Calculated properties

* •Si≡Si_2Ge defect in the near-interface region of nitrided SiO2 on Si-lattice-matched strained Si0.75Ge0.25(110), 0.9 Å into the Si0.75Ge0.25 from interface 2, total charge 0, reaction: Si• + H2 → Si-H + H: HSE06 + transition-state theory with a kT/h prefactor (remark: one path at one site in one model; the released atom ends up bonded, not free; this method missed its lab check) log10 of the zero-point-corrected forward rate per second (at 125 °C) 1.0, log10 of the zero-point-corrected forward rate per second (at 400 °C) 6.1, log10 of the zero-point-corrected reverse rate per second (at 125 °C) 6.2, log10 of the zero-point-corrected reverse rate per second (at 400 °C) 9.2
* an O vacancy near the interface of amorphous HfO2 on amorphous InGa3Zn2O8, 0.7 Å into the amorphous InGa3Zn2O8 from interface 1, total charge +1, reaction: H in the O vacancy → the vacancy + H on a nearby anion: r2SCAN + transition-state theory with a kT/h prefactor (remark: one path at one site in one model; not checked against measurements) log10 of the zero-point-corrected forward rate per second (at 125 °C) 3.7, log10 of the zero-point-corrected forward rate per second (at 400 °C) 7.7, log10 of the zero-point-corrected reverse rate per second (at 125 °C) 1.4, log10 of the zero-point-corrected reverse rate per second (at 400 °C) 6.3
* V_O near the a-SiO2/a-InGaZnO4 interface, model 2, 1.8 Å into the amorphous SiO2 from interface 1, total charge 0, reaction: Si-Si + H2O → Si-OH + H-Si: HSE06 + transition-state theory with a kT/h prefactor (remark: one path at one site in one model; the bonds that change differ from those named; may include a change elsewhere in the stack; more than one step, with one saddle converged; not checked against measurements) log10 of the zero-point-corrected forward rate per second (at 125 °C) 7.2, log10 of the zero-point-corrected forward rate per second (at 400 °C) 9.8, log10 of the zero-point-corrected reverse rate per second (at 125 °C) -21.2, log10 of the zero-point-corrected reverse rate per second (at 400 °C) -7.0
* (Si2Al)≡N• dangling bond near the Si3N4/polar Al0.25Ga0.75N interfaces, 1.2 Å into the amorphous Si3N4 from interface 1, the metal face, (0001), of Al0.25Ga0.75N against Si3N4, total charge 0, reaction: N-H + H′2 → N-H′ + HH′: HSE06 + transition-state theory with a kT/h prefactor (remark: one path at one site in one model; an end point may not be fully relaxed; more than one step, with one saddle converged; not checked against measurements) log10 of the zero-point-corrected forward rate per second (at 125 °C) -1.2, log10 of the zero-point-corrected forward rate per second (at 400 °C) 4.8
* Ga3≡N• dangling bond near the SiO₂/polar GaN interfaces, 0.9 Å into the GaN from interface 2, the N face, (000-1), of GaN against SiO2, total charge 0, reaction: N• + H2 → N-H + H: HSE06 + transition-state theory with a kT/h prefactor (remark: one path at one site in one model; a higher saddle may be missing; not checked against measurements) log10 of the zero-point-corrected forward rate per second (at 125 °C) -1.8, log10 of the zero-point-corrected forward rate per second (at 400 °C) 4.5, log10 of the zero-point-corrected reverse rate per second (at 125 °C) -7.3, log10 of the zero-point-corrected reverse rate per second (at 400 °C) 1.2
* O vacancy near the interface of HfO2/SiO2 on the (001) surface of Si, 0.3 Å into the Si from interface 1, the upper (001) face of Si against SiO2, total charge 0, reaction: among the atoms of Si-Si + HCl, a step that breaks Si-Si, Hf-Cl and O-H and forms Si-H, Si-Cl and Si-H: r2SCAN+rVV10 + transition-state theory with a kT/h prefactor (remark: one path at one site in one model; a more direct path may be much lower; an end point may not be fully relaxed; more than one step, with one saddle converged; not checked against measurements) log10 of the zero-point-corrected forward rate per second (at 125 °C) -8.5, log10 of the zero-point-corrected forward rate per second (at 400 °C) 0.5
* an O vacancy near the interface of amorphous HfO2 on monolayer WSe2, 3.2 Å into the amorphous HfO2 from interface 1, total charge +1, reaction: H in the O vacancy → the vacancy + H on a nearby anion: HSE06+D3(BJ) + transition-state theory with a kT/h prefactor (remark: one path at one site in one model; not checked against measurements) log10 of the zero-point-corrected forward rate per second (at 125 °C) -13.1, log10 of the zero-point-corrected forward rate per second (at 400 °C) -2.3
* carbon dangling bond (C on a top-layer Si site, with three C neighbors) near the interface between SiO2 and the polar faces of 4H-SiC (model 4), 0.9 Å into the 4H-SiC from interface 1, the Si face, (0001), of 4H-SiC against SiO2, total charge 0, reaction: C-H → bare C + H on a nearby anion: HSE06 + transition-state theory with a kT/h prefactor (remark: one path at one site in one model; this method missed its lab check) log10 of the zero-point-corrected forward rate per second (at 125 °C) -37.7, log10 of the zero-point-corrected forward rate per second (at 400 °C) -16.8
* a Si dangling bond (backed by three Si) near the interface of HfO2 on Si(001), 0.6 Å into the Si from interface 1, the upper (001) face of Si against HfO2, total charge 0, reaction: Si• + H2 → Si-H + H: r2SCAN + transition-state theory with a kT/h prefactor (remark: one path at one site in one model; the released atom ends up bonded, not free; the same calculation in HSE06 missed its lab check) log10 of the zero-point-corrected forward rate per second (at 125 °C) 1.7, log10 of the zero-point-corrected forward rate per second (at 400 °C) 6.5, log10 of the zero-point-corrected reverse rate per second (at 125 °C) 5.2, log10 of the zero-point-corrected reverse rate per second (at 400 °C) 8.6
* regular Ge–Ge pair bond in the near-interface region of GeO2 on Ge(001), 1.1 Å into the Ge from interface 1, total charge 0, reaction: among the atoms of Ge-Ge + NH3, a step that breaks Ge-Ge, Ge-Ge, Ge-N and N-H and forms Ge-H, Ge-N and Ge-H: HSE06 + transition-state theory with a kT/h prefactor (remark: one path at one site in one model; a more direct path may be much lower; not checked against measurements) log10 of the zero-point-corrected forward rate per second (at 125 °C) -25.3, log10 of the zero-point-corrected forward rate per second (at 400 °C) -9.5, log10 of the zero-point-corrected reverse rate per second (at 125 °C) 7.0, log10 of the zero-point-corrected reverse rate per second (at 400 °C) 9.7
* Si dangling orbital (•Si≡Ge2O) in the near-interface region of HfO2/SiO2 on (001)-oriented Si0.75Ge0.25 strained to the Si lattice, 0.4 Å into the Si0.75Ge0.25 from interface 4, the lower (001) face of Si0.75Ge0.25 against SiO2, total charge 0, reaction: among the atoms of Si• + H2S, a step that breaks Hf-S and forms Si-S and Hf-H: r2SCAN + transition-state theory with a kT/h prefactor (remark: one path at one site in one model; a more direct path may be much lower; not checked against measurements) log10 of the zero-point-corrected forward rate per second (at 125 °C) 6.1, log10 of the zero-point-corrected forward rate per second (at 400 °C) 9.1, log10 of the zero-point-corrected reverse rate per second (at 125 °C) 10.0, log10 of the zero-point-corrected reverse rate per second (at 400 °C) 11.4
* intact Hf–O bond near the amorphous HfO2/amorphous In2O3 interface, 2.0 Å into the amorphous HfO2 from interface 1, total charge 0, reaction: among the atoms of Hf-O + HF, a step that breaks O-H and forms O-H: HISS + transition-state theory with a kT/h prefactor (remark: one path at one site in one model; a more direct path may be much lower; an end point may not be fully relaxed; more than one step, with one saddle converged; not checked against measurements) log10 of the zero-point-corrected forward rate per second (at 125 °C) 4.9, log10 of the zero-point-corrected forward rate per second (at 400 °C) 8.4
* dangling bond of N3≡Ga• type near the Al0.25Ga0.75N(0001)/Al2O3 interface, 0.9 Å into the Al0.25Ga0.75N from interface 1, the Ga face, (0001), of Al0.25Ga0.75N against Al2O3, total charge 0, reaction: Ga-H + H2O → Ga-OH + H2: HISS + transition-state theory with a kT/h prefactor (remark: one path at one site in one model; not checked against measurements) log10 of the zero-point-corrected forward rate per second (at 125 °C) 4.4, log10 of the zero-point-corrected forward rate per second (at 400 °C) 8.1
* Si dangling bond back-bonded to two Si and one O near the Al2O3/Si(001) interface, 0.6 Å into the Si from interface 1, the upper (001) face of Si against Al2O3, total charge 0, reaction: Si• + H2 → Si-H + H: r2SCAN+rVV10 + transition-state theory with a kT/h prefactor (remark: one path at one site in one model; the released atom ends up bonded, not free; may include a change elsewhere in the stack; the same calculation in HSE06 missed its lab check) log10 of the zero-point-corrected forward rate per second (at 125 °C) 3.6, log10 of the zero-point-corrected forward rate per second (at 400 °C) 7.6
* intact Al–O bond near the amorphous Al2O3/amorphous InGa3Zn2O8 interface, 0.8 Å into the amorphous Al2O3 from interface 2, total charge 0, reaction: Al-O + H2 → Al-H + H-O: r2SCAN + transition-state theory with a kT/h prefactor (remark: one path at one site in one model; not checked against measurements) log10 of the zero-point-corrected forward rate per second (at 125 °C) 9.8, log10 of the zero-point-corrected forward rate per second (at 400 °C) 11.3
* O-vacancy defect close to the Al2O3 (amorphous)/ZnO(11-20) heterointerface, 2.3 Å into the ZnO from interface 1, total charge +1, reaction: H in the O vacancy → the vacancy + H on a nearby anion: HSE06 + transition-state theory with a kT/h prefactor (remark: one path at one site in one model; not checked against measurements) log10 of the zero-point-corrected forward rate per second (at 125 °C) -6.9, log10 of the zero-point-corrected forward rate per second (at 400 °C) 1.4